Computed values

Calculations on Hf2GaBi3 (P-4m2) with LDA yield a calculated band-gap energy of 0.00 eV.

Calculations on D1a WNi$_{4}$ (+2% strain applied along the [100] axis) with r2SCAN+SOC yield a calculated band-gap energy of 0.00 eV.

With PBEsol+SOC, we obtain for rhombohedral VAu$_{3}$ (R$\bar{3}$m, no. 166) a calculated band-gap energy of 0.00 eV.

Calculations on Sr2OTe (P4/nmm) (on the lattice of Ba2OTe) with HSE06 yield a calculated band-gap energy of 2.87 eV.